Calculated properties

When Sr3InPO3 (P63/mmc) is calculated with BLYP+D3(BJ) (remark: doubtful: it includes the strain energy of another functional's geometry), the formation energy per atom is -1.9 eV atom⁻¹.
When Nb2O5 (P21/m) is calculated with SCAN+rVV10, the formation energy per atom is -2.9 eV atom⁻¹. When Nb2O5 (phase not stated) is measured, the formation enthalpy is -1900 kJ/mol (298 K).
When TaCu (P-6m2) is calculated with DFT-LDA, the formation energy per atom is 0.3 eV atom⁻¹.
When HgCd₃S₂Te₂ (P3m1, no. 156) is calculated with HSE06 hybrid DFT, the formation energy per atom is -0.5 eV atom⁻¹.